tetragonal SrBi2Ta2O9, -3% biaxial strain in the (001) plane
functional: r2SCAN
mean electron effective mass: 0.43 electron masses

h-BN in P63/mmc, hexagonal, -2% biaxial strain in the (0001) plane
functional: GFN1-xTB (tight binding)
mean electron effective mass: 0.70 electron masses